DFT results

PBEsol on r²SCAN geometries run on RuTi (Pm-3m), vacancy-assisted Li migration, on Ru's site, paired with a vacancy of Ru (remark: the same calculation in r2SCAN missed its lab check; an upper bound) finished: extrinsic diffusion activation energy (fixed vacancy concentration) = 4.08 eV
optB86b-vdW on r²SCAN geometries run on IrO2 (P42/mnm), Be migration by the vacancy mechanism, on Ir's site, paired with a vacancy of Ir (remark: the same calculation in r2SCAN missed its lab check; a structure wasn't relaxed in its final electronic state; a lower path may be missing) finished: extrinsic diffusion activation energy (fixed vacancy concentration) = 3.58 eV
RPBE on r²SCAN geometries run on Ti3SiC2 (P63/mmc), In migration by the vacancy mechanism, on Si's site, paired with a vacancy of Si (remark: the same calculation in r2SCAN missed its lab check) finished: extrinsic diffusion activation energy (fixed vacancy concentration) = 0.90 eV
PBEsol on r²SCAN geometries run on RhSi (Pnma), vacancy-assisted Mn migration, on Rh's site, paired with a vacancy of Rh, axes b < a < c (remark: the same calculation in r2SCAN missed its lab check; an upper bound) finished: extrinsic diffusion activation energy (fixed vacancy concentration) = 2.71 eV
r2SCAN run on Si2Ti (Cmcm), vacancy-assisted Pd migration, on Si's site, paired with a vacancy of Si, axes a < c < b (remark: this method missed its lab check) finished: extrinsic diffusion activation energy (fixed vacancy concentration) = 1.41 eV
r2SCAN run on IrSi (Pnma), vacancy-assisted Zr migration, on Ir's site, paired with a vacancy of Ir, axes b < a < c (remark: this method missed its lab check; may not be converged with the cell's size) finished: extrinsic diffusion activation energy (fixed vacancy concentration) = 1.94 eV
RPBE on r²SCAN geometries run on Ni2Al3 (P-3m1), Sb migration by the vacancy mechanism, on Al's site, paired with a vacancy of Al (remark: the same calculation in r2SCAN missed its lab check; an upper bound) finished: extrinsic diffusion activation energy (fixed vacancy concentration) = 0.57 eV
PBEsol on r²SCAN geometries run on Al2Pt (Fm-3m), vacancy-assisted Ge migration, on Al's site, paired with a vacancy of Al (remark: the same calculation in r2SCAN missed its lab check) finished: extrinsic diffusion activation energy (fixed vacancy concentration) = 1.04 eV
RPBE on r²SCAN geometries run on AlOs (Pm-3m), vacancy-assisted Sc migration, on Al's site, paired with a vacancy of Al (remark: the same calculation in r2SCAN missed its lab check; an upper bound) finished: extrinsic diffusion activation energy (fixed vacancy concentration) = 3.54 eV
optB86b-vdW on r²SCAN geometries run on AlRu (Pm-3m), vacancy-assisted Be migration, on Ru's site, paired with a vacancy of Ru (remark: the same calculation in r2SCAN missed its lab check; an upper bound) finished: extrinsic diffusion activation energy (fixed vacancy concentration) = 2.03 eV
PBEsol on r²SCAN geometries run on CNb (Fm-3m), vacancy-assisted Ag migration, on Nb's site, paired with a vacancy of Nb (remark: the same calculation in r2SCAN missed its lab check; the ideal crystal is unstable in this method; an upper bound) finished: extrinsic diffusion activation energy (fixed vacancy concentration) = 3.12 eV
RPBE on r²SCAN geometries run on CTa2 (P-3m1), vacancy-assisted Cd migration, on Ta's site, paired with a vacancy of Ta (remark: the same calculation in r2SCAN missed its lab check) finished: extrinsic diffusion activation energy (fixed vacancy concentration) = 2.74 eV